orthorhombic RhSi<sub>2</sub> [Cmce, orthorhombic], neutral Si-site vacancy (4-fold site), calculated in a cell of 48 atoms by r²SCAN => N(E) within ~0.4 eV of E<sub>F</sub> 0.323 states/eV per atom
monoclinic Ca<sub>2</sub>Zn<sub>3</sub>Al(0 1 0) surface [Cm, monoclinic], 8.9 Å thick film by HSE06 (remark: doubtful: it includes the strain energy of another functional's geometry) => γ<sub>surf</sub> 0.97 J m-2